Simulation summary

With PBEsol + defect scattering theory, we obtain for chlorine in an interstitial position in Al$_{3}$Li (space group No. 221) (remark: not checked against measurements; less reliable, as a host atom has left its site) a specific residual resistivity (dilute limit) of 13.0 μΩ cm per at.%.
With r2SCAN + defect scattering theory, we obtain for the rearranged defect that replaces one Si with C in palladium monosilicide (PdSi) (space group No. 62) (remark: not checked against measurements; less reliable, as a host atom has left its site) an orientationally averaged specific residual resistivity (dilute limit) of 45.5 μΩ cm per at.%, an a-axis residual resistivity per atomic percent in the dilute limit of 30.8 μΩ cm per at.%, a dρ_0,b/dc (c → 0) of 49.5 μΩ cm per at.% and a residual resistivity increase per at.% of defects along [001], dilute limit of 56.1 μΩ cm per at.%.
Calculations on an added Cl atom in Al$_{3}$Hf (space group No. 139) (on the Al sublattice, displacing the host Al, D0_22 type) with LAK + defect scattering theory (remark: not checked against measurements; less reliable, as a host atom has left its site) yield an orientationally averaged specific residual resistivity (dilute limit) of 29.9 μΩ cm per at.%.
Calculations on the copper vacancy neighboring fluorine in an interstitial position in CuAl (space group No. 12) (empty 2a Cu site, setting with β = 125°) with LAK + defect scattering theory (remark: not checked against measurements) yield an orientationally averaged specific residual resistivity (dilute limit) of 9.81 μΩ cm per at.%.
Calculations on fluorine in an interstitial position in cobalt disilicide (CoSi$_{2}$) (space group No. 225) (with one Co atom displaced off-site) with LAK + defect scattering theory (remark: not checked against measurements; less reliable, as a host atom has left its site) yield a specific residual resistivity (dilute limit) of 28.1 μΩ cm per at.%.
Calculations on an added P atom in ZrSi2 (space group Cmcm) (having taken the site of one Si, which it pushed off) with RPBE + defect scattering theory (remark: not checked against measurements; a host atom left its site as it relaxed) yield an orientationally averaged specific residual resistivity (dilute limit) of 65.8 μΩ cm per at.%.
Calculations on the rearranged configuration of N initially on the Pt site in diplatinum silicide (Pt$_{2}$Si) (space group No. 139) with PBEsol + defect scattering theory (remark: not checked against measurements; a host atom left its site as it relaxed) yield an orientationally averaged specific residual resistivity (dilute limit) of 19.7 μΩ cm per at.%.
With LAK + defect scattering theory, we obtain for the aluminum vacancy neighboring carbon in an interstitial position in Al$_{3}$Ni (space group No. 62) (4c-site Al vacancy) (remark: not checked against measurements) an orientationally averaged specific residual resistivity (dilute limit) of 33.4 μΩ cm per at.%.